First-principles data

WMnCrAl (space group F-43m); HSE06 (remark: doubtful); energy of formation: 0.15 eV per atom
cubic ZnPd2Cu (space group Fm-3m), on the lattice of MgPd2Cu; PBEsol (remark: without LO-TO splitting); top optical phonon: 193 cm⁻¹